* HfVO4 [P21/c, no. 14]: PBEsol mean atomic volume 11.0 Å3/atom